an O vacancy with added N near the interface of amorphous Al2O3 on β-Ga2O3(-201), 1.1 Å into the amorphous Al2O3 from interface 1
functional: hybrid DFT (HSE06)
remark: one site in one model; shallow levels aren't counted; a more oxidized form may be more stable
stable charge with the Fermi level at the VBM of β-Ga2O3: 3 e
stable charge with the Fermi level at the CBM of β-Ga2O3: -1 e

O vacancy with 2 H atoms added near the interface between amorphous SiO2 and β-Ga2O3(-201), distance into β-Ga2O3 from interface 1: 1.0 Å
functional: DFT (r2SCAN)
remark: one site in one model; shallow levels aren't counted; the passivant doesn't stay bonded at the defect; includes a wider rearrangement of the stack; its depth differs with its charge
stable charge with the Fermi level at the VBM of β-Ga2O3: 4 e
stable charge with the Fermi level at the CBM of β-Ga2O3: 0.00 e